DFT results

LDA run on cubic Laves phase TiCo₂, magnesium incorporated on the titanium sublattice, sublattice concentration 1/8 finished: DOS within ~0.4 eV of EF = 1.392 states/eV per atom
r2SCAN+rVV10 run on TiFe2Al (P4/mmm), neutral O interstitial, 32-atom cell (remark: doubtful: the cells may be in different spin or electronic states, so their differences needn't come from the stated change) finished: DOS within ~0.4 eV of EF = 0.487 states/eV per atom, spin polarisation near the Fermi level = -17.47 %, total spin moment per cell = 8.2 Bohr magnetons, largest single-site spin moment (m_max) = 2.154 Bohr magnetons
HSE06 run on CaMgCu (P31m, trigonal) finished: DOS within ~0.4 eV of EF = 0.490 states/eV per atom
HSEsol run on Fe₅GaAl₂ (I4/mmm, tetragonal), neutral iron-site vacancy (next to 4 Al, 2 Fe and 2 Ga), 32 atoms/cell finished: DOS within ~0.4 eV of EF = 0.293 states/eV per atom, spin polarisation near the Fermi level = -22.30 %, total spin moment per cell = 46.2 Bohr magnetons, largest single-site spin moment (m_max) = 2.925 Bohr magnetons
r2SCAN+rVV10 run on Zr₂IrCo (R3̄m, rhombohedral) finished: DOS within ~0.4 eV of EF = 0.500 states/eV per atom, largest single-site spin moment (m_max) = 1.656 Bohr magnetons
PBEsol run on ZrNi₄In (F4̄3m, cubic), gold incorporated on the nickel sublattice, sublattice concentration 1/16 finished: DOS within ~0.4 eV of EF = 0.833 states/eV per atom
PBEsol run on Co₂PtPdSi₂ (P4̄m2, tetragonal) finished: DOS within ~0.4 eV of EF = 0.647 states/eV per atom
r²SCAN run on MgZr₃Pt₂PdAl₂ (Cm, monoclinic), neutral aluminum-on-platinum antisite defect, 27 atoms/cell finished: DOS within ~0.4 eV of EF = 0.464 states/eV per atom
BEEF-vdW run on GaB₃N₂P₂ (Cm, monoclinic), indium incorporated on the gallium sublattice (3-fold site), sublattice concentration 1/4 finished: DOS within ~0.4 eV of EF = 0.102 states/eV per atom
PBEsol run on Hf4ZnAlN2 (P-6m2), neutral Al vacancy, 32-atom cell finished: DOS within ~0.4 eV of EF = 0.434 states/eV per atom
HSEsol run on TiNb2Ga2 (P4/mbm), Ta substituting for Ti, 1 in 6 finished: DOS within ~0.4 eV of EF = 0.504 states/eV per atom
r²SCAN run on Sn₂CdSeTe₂ (C2, monoclinic) finished: DOS within ~0.4 eV of EF = 0.175 states/eV per atom